We ran HSE06@PBE on a sheet of Sn4S5Se3 (space group P3m1) (1 layer) (remark: doubtful) and found that its ionization potential (IP) is 6.61 eV.

When the (100) surface plane of NiPdGeSi (space group Pmn21, #31) (5.1 Å slab) is calculated with DFT-PBEsol (remark: doubtful), the mean density of states in a window of roughly ±0.2 eV centred on E_F is 0.429 states/eV per atom.

We ran MACE-MPA-0 (machine-learned potential) on the (110) surface plane of ordered Ge0.5Si0.5O2 (space group I41md, #109) (8.6 Å slab) and found that its surface energy is 0.93 J m-2.

We ran PBE+D3(BJ) on ordered In0.25Ga0.75Se0.5S0.5 (space group Pm, #6) and found that its theoretical lowest direct band-gap energy E_dir is 0.988 eV.